{"compound": "orthorhombic Hf3Pb2SrO9", "space_group": "Cmmm, No. 65", "method": "SOGGA11-X", "calculated band gap E_g [eV]": 6.30}
{"compound": "monoclinic Cu2La2Ba2Se3S3", "space_group": "Pm, No. 6", "system": "(001)-plane biaxial strain: +4.5%", "method": "HSE06", "V/N [A^3/atom]": 29.6}